Calculated properties

1. BaTe₂O₇ (Cmcm): r2SCAN formation energy -1.57 eV per atom
2. Cu2Au4O3 (R-3m): r2SCAN formation energy -0.30 eV per atom